DFT results

BaAu2InS4 [I222] by r2SCAN+rVV10 -> bare intraband plasma frequency ħω_p 2.10 eV, minimum Drude plasma frequency over polarization directions 1.92 eV, lowest bulk plasmon energy 13.81 eV, solar absorptance at zero transmittance 76 %, luminous transmittance of a 10 nm thick film 79 %, width of the hyperbolic region 0.00 eV
HoRu2Si2 [I4/mmm] by r2SCAN -> bare intraband plasma frequency ħω_p 4.74 eV, minimum Drude plasma frequency over polarization directions 4.27 eV, lowest bulk plasmon energy 18.37 eV, solar absorptance at zero transmittance 48 %, luminous transmittance of a 10 nm thick film 30 %, width of the hyperbolic region 0.00 eV
La4Pd3Te8 [P-4m2] by r2SCAN+rVV10 -> bare intraband plasma frequency ħω_p 4.52 eV, minimum Drude plasma frequency over polarization directions 0.21 eV, lowest bulk plasmon energy 14.91 eV, solar absorptance at zero transmittance 52 %, luminous transmittance of a 10 nm thick film 29 %, width of the hyperbolic region 0.90 eV
Hf4GeC2 [Cmcm] by r2SCAN -> bare intraband plasma frequency ħω_p 3.52 eV, minimum Drude plasma frequency over polarization directions 2.79 eV, lowest bulk plasmon energy 19.72 eV, solar absorptance at zero transmittance 51 %, luminous transmittance of a 10 nm thick film 33 %, width of the hyperbolic region 0.00 eV
TaNb2W [Fm-3m] by r2SCAN -> bare intraband plasma frequency ħω_p 8.51 eV, lowest bulk plasmon energy 14.16 eV, solar absorptance at zero transmittance 33 %, luminous transmittance of a 10 nm thick film 21 %, average interband contribution to Im(ε) in the 800–2500 nm range 12
LaYInAl [P4mm] by r2SCAN -> bare intraband plasma frequency ħω_p 3.55 eV, minimum Drude plasma frequency over polarization directions 3.15 eV, lowest bulk plasmon energy 12.27 eV, Q_LSP (−ε′/ε″) at 633 nm 0.18, solar absorptance at zero transmittance 39 %, luminous transmittance of a 10 nm thick film 19 %
Ni4PdN [C2/c] by r2SCAN -> bare intraband plasma frequency ħω_p 2.44 eV, minimum Drude plasma frequency over polarization directions 1.98 eV, Q_LSP (−ε′/ε″) at 633 nm 0.28, solar absorptance at zero transmittance 37 %, luminous transmittance of a 10 nm thick film 24 %, width of the hyperbolic region 0.00 eV
Sc2Pt3Si5 [Cmc21] by r2SCAN -> bare intraband plasma frequency ħω_p 1.66 eV, minimum Drude plasma frequency over polarization directions 1.10 eV, lowest bulk plasmon energy 19.73 eV, solar absorptance at zero transmittance 49 %, luminous transmittance of a 10 nm thick film 20 %, width of the hyperbolic region 0.00 eV
Ti6Ge2As [P-62m] by r2SCAN -> bare intraband plasma frequency ħω_p 2.19 eV, minimum Drude plasma frequency over polarization directions 1.56 eV, lowest bulk plasmon energy 18.48 eV, Q_LSP (−ε′/ε″) at 633 nm 0.37, solar absorptance at zero transmittance 43 %, luminous transmittance of a 10 nm thick film 34 %
HfCuAgZn [F-43m] by r2SCAN -> bare intraband plasma frequency ħω_p 4.89 eV, lowest bulk plasmon energy 12.66 eV, Q_LSP (−ε′/ε″) at 633 nm 0.51, solar absorptance at zero transmittance 45 %, luminous transmittance of a 10 nm thick film 42 %, average interband contribution to Im(ε) in the 800–2500 nm range 26
WPt6Au [P4/mmm] by r2SCAN -> bare intraband plasma frequency ħω_p 3.79 eV, minimum Drude plasma frequency over polarization directions 2.79 eV, Q_LSP (−ε′/ε″) at 633 nm 0.22, solar absorptance at zero transmittance 32 %, luminous transmittance of a 10 nm thick film 10 %, width of the hyperbolic region 0.00 eV
Ni8PdP2 [P-1] by r2SCAN -> bare intraband plasma frequency ħω_p 2.93 eV, minimum Drude plasma frequency over polarization directions 2.54 eV, lowest bulk plasmon energy 17.46 eV, Q_LSP (−ε′/ε″) at 633 nm 0.30, solar absorptance at zero transmittance 37 %, luminous transmittance of a 10 nm thick film 26 %